According to PBEsol, a C4 Ni1 Ta1 Tc1 W2 Zr3(0 0 1) slab (space group P4mm, tetragonal) (no spin) has a surface energy of 1.9 J/m2. At the r²SCAN level, a Co3 Ga1(1 0 3) slab (space group P4/mmm, tetragonal) shows a surface energy of 2.0 J/m2. At the r2SCAN+rVV10 level, the (011) surface of Lu3RhO6 (space group P21/c) shows a surface energy of 2.0 J/m2. At the r²SCAN level, the (100) surface of LiAlSnSe4 (space group I-4) shows a surface energy of 0.6 J/m2. At the r²SCAN level, the (010) surface of Gd2CrNiSi4 (space group Pmmn) shows a surface energy of 1.5 J/m2. According to r²SCAN, a Ni4 Sc1 Si2(1 1 1) slab (space group P42/mnm, tetragonal) (no spin) has a surface energy of 2.2 J/m2. At the r2SCAN+rVV10 level, a Cd1 Fr2 Mg1 Nd2 Po6(10-10) slab (space group P3m1, trigonal) (remark: perhaps lowered by a distortion) shows a surface energy of 0.4 J/m2. According to r2SCAN+rVV10, a Co1 Fe1 V2(1 1 0) slab (space group Fm-3m, cubic) has a surface energy of 2.9 J/m2.